Simulation summary

* thermal atomic layer deposition of Cu on Cu(111) using [Cu(Me-amd)]2 followed by H$_{2}$O$_{2}$, doses: 10 Pa for 2 s then 100 Pa for 10 s, with 5 s purges, Me-amd: N,N'-dimethylacetamidinate: a mean-field microkinetic model on optB88-vdW//rev-vdW-DF2 (worse than guessing on published processes) (remark: this model missed its lab check; the precursor already loosens a ligand as it lands; the model has no sink for the precursor's carbon, so any that stays limits growth; saturation is unsure, as dense layers rebuild the surface; no growth of Cu, with solid CuO favoured; that may be false, as this functional puts deposition too far uphill) net Cu growth per cycle at 100 °C 0.00 atoms/nm²
* hydroxylated m-HfO$_{2}$($\bar{1}$11) with 2.3 terminal and 2.3 bridging OH groups per nm², band of the skeletal bend at Hf bonded to six O (mixed with the In-O stretch of O bonded to two Hf and In; symmetric Hf-O stretch of O bonded to two Hf and In; one mode per cell) at the reacting site after the step O-H* + InMe3 → O-InMe2* + CH4, cell area 1.3 nm²: PBEsol (remark: such values missed their lab check in r2SCAN+rVV10; another conformer than in r2SCAN+rVV10; noisy force constants; the product may have lower forms) harmonic frequency ω 607 cm^-1